With r2SCAN on HSE06 geometries, we obtain for the Nb-In pair (Nb_Hf–In_Hf) in monoclinic HfO2 (charge +1, spin 1/2, about C1 symmetry, nucleus: Nb with 7 O at 1.88 to 2.26 Å, part of the defect, 3.75 Å from the atom with the most spin) (remark: transition-metal guests' couplings missed their lab check; in a test radical the isotropic part was over 25% off the all-electron value) an isotropic HFCC of niobium-93 of -1.00 MHz and an axial part (A∥ − A_iso)/2 of the niobium-93 hyperfine tensor of 0.11 MHz.